DFT results

YScRuAg (space group P4mm) / PBEsol / C33: 130.1 GPa / C44: 41.74 GPa / ν (Hill average): 0.322 / polycrystalline longitudinal sound velocity: 4.586 km s⁻¹ / polycrystalline transverse sound velocity: 2.352 km s⁻¹ / Debye temperature Θ_D from the average sound velocity: 292.6 K
vanadium digermanide (VGe₂) (space group P6₂22) / PBEsol / C33: 371.6 GPa / C44: 108.7 GPa / ν (Hill average): 0.197 / polycrystalline longitudinal sound velocity: 6.287 km s⁻¹ / polycrystalline transverse sound velocity: 3.861 km s⁻¹ / Debye temperature Θ_D from the average sound velocity: 523.7 K
Cu4GaTe5 (space group R3m) / PBEsol / C33: 84.34 GPa / C44: 7.29 GPa / ν (Hill average): 0.426 / polycrystalline longitudinal sound velocity: 3.420 km s⁻¹ / polycrystalline transverse sound velocity: 1.225 km s⁻¹ / Debye temperature Θ_D from the average sound velocity: 141.2 K
CaZnGa3 (space group I4mm) / PBEsol / C33: 135.6 GPa / C44: 38.66 GPa / ν (Hill average): 0.272 / polycrystalline longitudinal sound velocity: 4.419 km s⁻¹ / polycrystalline transverse sound velocity: 2.474 km s⁻¹ / Debye temperature Θ_D from the average sound velocity: 308.4 K
Na₂InGaS₄ (space group I-4) / PBEsol / C33: 26.99 GPa / C44: 18.59 GPa / maximum zone-centre vibrational frequency of the computational cell: 351.6 1/cm / ν (Hill average): 0.355 / polycrystalline longitudinal sound velocity: 3.871 km s⁻¹ / polycrystalline transverse sound velocity: 1.835 km s⁻¹
TaNb3Ru4 (space group P4/mmm) / PBEsol / C33: 344.2 GPa / C44: 69.75 GPa / ν (Hill average): 0.356 / polycrystalline longitudinal sound velocity: 5.556 km s⁻¹ / polycrystalline transverse sound velocity: 2.624 km s⁻¹ / Debye temperature Θ_D from the average sound velocity: 352.2 K
Pb₄Sn₃S₇ (space group R3m) / PBEsol / C33: 86.61 GPa / C44: 52.03 GPa / ν (Hill average): 0.265
Rh₃In₄ (space group R-3m) / PBEsol / C33: 223.0 GPa / C44: 47.56 GPa / ν (Hill average): 0.329 / polycrystalline longitudinal sound velocity: 4.599 km s⁻¹ / polycrystalline transverse sound velocity: 2.323 km s⁻¹ / Debye temperature Θ_D from the average sound velocity: 295.8 K